GaN, complex formed by aluminum at the gallium position and the gallium vacancy, charge state -3, C1 symmetry by RPBE at r2SCAN's lattice → minimum Al-N bond distance at the defect site 1.800 angstrom